First-principles data

crystal, symmetry, theory, remark, calculated band gap Eg [eV]
Al₂VCr₂N₅, "R3m, #160", DFT (PBEsol), doubtful, 0.0